Calculated properties

crystalline GeO2 [P42/mnm], etch reaction GeO2(s) + 4 Hhfac(g) → Ge(hfac)4(g) + 2 H2O(g) | rev-vdW-DF2//r²SCAN+rVV10 (remark: only r2SCAN+rVV10 has a lab check's verdict) | energy change of the overall reaction per etched atom: 1.31 eV
bond-breaking step MoO2Cl2* → MoOCl2* + oxygen adatom on molybdenum (321) with a preadsorbed NH density of 12.6 nm⁻², supercell area of 1.11 nm² | r²SCAN+rVV10//rev-vdW-DF2 (remark: the same calculation in rev-vdW-DF2 missed its lab check on clean surfaces' barriers; a bond is so stretched that an adsorbate may be little more than its pieces; it may split as it lands; the barrier may be far too high, as the path may not begin at the reactant's lowest pose; the layer rearranges into a higher form than its reference, and a lower one may exist; the barrier may be far too high, as the top wasn't joined to the reactant; no saddle, as the path falls straight to the products) | maximum energy along the proposed reaction path, relative to the adsorbed reactant: 0.65 eV
monoclinic Al7BN8 [Cm, #8], Pb_Al, ordered-alloy cell, site 4b, N coordination number 4, mean interatomic distance to these N atoms 1.90 Å | r²SCAN with HSE06 band edges (remark: such peaks were too low in GaN; this method missed its lab check on levels) | vertical emission energy for radiative hole capture by the 0 state: 2.36 eV
N on O's site near the interface of amorphous HfO2 on amorphous InGa3Zn2O8, 0.6 Å into the amorphous InGa3Zn2O8 from interface 1 | r²SCAN (remark: one site in one model; one charge is only metastable; the glass itself may hold the carrier; includes a wider rearrangement of the stack; the same calculation in HSE06 missed its lab check) | thermodynamic charge-state transition energy (+2/+1) measured from the valence band top of amorphous InGa3Zn2O8: 1.86 eV | thermodynamic charge-state transition energy (+1/0) measured from the valence band top of amorphous InGa3Zn2O8: 1.99 eV | thermodynamic charge-state transition energy (+1/-1) measured from the valence band top of amorphous InGa3Zn2O8: 1.81 eV
amorphous In-Ga oxide (In:Ga = 1:5), O atom (bonded to 1 In and 2 Ga; 2.65 Å from the defect) (the lower in coupling of 2 such) at interstitial H (charge -1; as H on metal; nearest metals Ga at 1.6 Å, In at 2.0 Å, In at 3.3 Å, Ga at 3.4 Å and Ga at 3.5 Å) | r²SCAN (remark: such values missed their lab check; a learned potential made the glass; usually not the lowest form at this charge; the sign means little, as η is near 1) | electric quadrupole coupling constant C_Q of the O-17 nucleus: -4.25 MHz | asymmetry parameter of the nuclear quadrupole interaction: 0.95
a-InGaZnO (In:Ga:Zn = 1:2:1), Zn atom (bonded to 4 O; 1.98 Å from the defect) at an O vacancy (charge +2; the missing O was bonded to 1 In and 2 Zn; nearest metals Zn at 2.0 Å, In at 2.0 Å, Zn at 2.1 Å, Ga at 3.5 Å and In at 3.7 Å) | r²SCAN (remark: such values missed their lab check; a learned potential made the glass; includes a lasting rearrangement of the glass; the sign means little, as η is near 1) | C_Q (e²qQ/h) of ⁶⁷Zn: 29.0 MHz | asymmetry parameter of the nuclear quadrupole interaction: 0.90
zircon-type ZrSiO4, P_Si–P_Si complex, charge state +1, total spin 1/2, point group approx. Cs | r²SCAN on HSE06 geometries (remark: this charge is never the stable one) | spin population summed over all O atoms: 0.20 electrons | spin population summed over all P atoms: 0.01 electrons | spin population summed over all Si atoms: 0.02 electrons | spin population summed over all Zr atoms: 0.77 electrons
the reaction CH3C(C)C(CH)CH3* → CH3C(C)C(C)CH3* + H* on Al/Ru-terminated RuAl(110) | RPBE//rev-vdW-DF2 (remark: not checked against measurements) | energy change of the surface reaction, each species adsorbed on its own: -0.37 eV
a-InGaZnO (In:Ga:Zn = 5:1:6), O atom (bonded to 4 Zn; 3.94 Å from the defect) at interstitial H (charge -1; as a hydroxyl; nearest metals Zn at 2.5 Å, Zn at 2.6 Å, Ga at 2.6 Å, Zn at 2.7 Å and Zn at 3.0 Å) | r²SCAN (remark: not checked against measurements; a learned potential made the glass; it may ionize in a larger cell; metals trap two of the electrons, and in HSE06 such forms are almost never as stable as charge +1; includes a lasting rearrangement of the glass; without the cell's charged background, about 0.2 eV higher per unit of positive charge; with the core hole its sign may differ) | O 1s BE shift (initial state only) vs. mean O BE of the defect-free film: 0.03 eV | initial-state ΔBE(O 1s) vs. the same atom without the defect: -0.62 eV
gaseous Hf(NH2)(NMe2)2, name: amidobis(dimethylamido)hafnium | binary-encounter-Bethe (BEB) theory on G0W0 levels//ωB97X-D3(BJ) (remark: not checked against measurements) | Maxwellian electron-impact ionization rate coefficient at Te = 2 eV: 2.6e-15 m³/s | Maxwellian electron-impact ionization rate coefficient at Te = 3 eV: 1.2e-14 m³/s | Maxwellian electron-impact ionization rate coefficient at Te = 5 eV: 5.2e-14 m³/s | Maxwellian electron-impact ionization rate coefficient at Te = 10 eV: 2.1e-13 m³/s
non-crystalline In-Ga oxide of metal composition In:Ga = 2:1, O atom (neighbours Ga at 1.86 Å (which has 4 O), Ga at 1.92 Å (4 O), Ga at 1.95 Å (5 O)), defect-free quenched configuration #1, spectral broadening 1 eV, measured ZnO peak used as the energy calibration standard | r²SCAN with a full core hole (remark: such values missed their lab check; a learned potential made the glass) | oxygen K-edge XAS onset (0.25 Mb cross-section threshold): 532.93 eV | centre of gravity of the oxygen K-edge X-ray absorption spectrum over 528–548 eV: 538.61 eV | O K-edge absorption peak energy (single peak): 535.3 eV
acid hydrolysis of the Si–N bond in the silicon nitride cluster model SiF3-N(SiH3)2 by H3O⁺ in aqueous solution, associative pathway, 6 additional explicit waters, etchant concentration 1 mol/L | ωB97M-V/C-PCM//B3LYP-D4 (remark: this method missed its lab check; probably too high, as the hydronium must stay beside the bond) | fourth transition-state free energy with respect to infinitely separated reactants (silicon–nitrogen bond cleavage, 25 °C): 27.4 kJ/mol | product-complex free energy at 25 °C, referenced to the free reactants: 6.2 kJ/mol
gas-phase reaction Ru(acac)2(CO) + C6H5OH → RuH(OC6H5)(acac)2(CO), second reactant: a molecular model of a phenolic hydroxyl; surface modeled: an oxidised carbon mask, or a resist; acac: acetylacetonate | PW6B95-D3(BJ)//ωB97X-D3(BJ) (remark: not checked against measurements; the saddle lies below the product) | activation enthalpy ΔH‡ at 298 K for the singlet pathway from isolated reactants: 120.6 kJ/mol
rock salt GaN with Li on 16.7% of the cation sites and Ta on 16.7% of the cation sites, stress-free, one quasi-random Ga32Li8Ta8N48 cell | r²SCAN (remark: the same calculation in r2SCAN+rVV10 missed its lab check) | energy difference from the wurtzite phase, E − E_wurtzite: 313.7 meV per formula unit
C-type Y2O3, Fe_Y, charge +2, spin 3/2, on the Y site with 6 O at a mean 2.28 Å, about S6 symmetry, nucleus: Y with 6 O at 2.21 to 2.42 Å, 3.47 Å from the atom with the most spin, mean of 6 alike | HSE | net unpaired spin inside the atomic Voronoi polyhedron: 0.004 electrons | site-projected net spin of s character (PAW sphere): 0.001 electrons | local p-channel spin population (PAW-sphere projection): 0.004 electrons | Nd↑ − Nd↓ in the atom's PAW sphere: 0.003 electrons
α-cristobalite SiO2(101) slab bearing 4.9 single silanols (≡Si-OH) per square nanometer of surface, band of the Si-O stretch of OH bonded to Si (mixed with the bend of OH bonded to Si; motion of the slab's own bonds; the lower in wavenumber of 2 such; 2 modes per cell) at the reacting site before the step O-MoOCl3* + NH3 → O-MoOCl2(NH2)* + HCl (earlier: MoOCl4 binds at O-H and loses Cl as HCl), 1.6 nm² surface cell | r²SCAN+rVV10 (remark: less sure, as it couples to atoms that were held) | band composition (share of the assigned motion): 47 %